Calculated properties

Sr$_{3}$Sn$_{4}$Bi (#140)
functional: DFT-r2SCAN
volume: 32.6 Å³/atom